Simulation summary

gold cobalt fluoride (AuCoF6), substitutional Ni on the Co site (Ni_Co) in a sheet, 1 out of 4; BEEF-vdW; valence band maximum below the vacuum level 8.4 eV
calcium bismuth oxide (CaBiO3) (R3, rhombohedral), substitutional Na on the Ca site (Na_Ca) (site 2 of 2), 12.5% Na doping; PBEsol; total magnetization of the cell 0.941 Bohr magnetons; highest spin moment of any atom 0.057 Bohr magnetons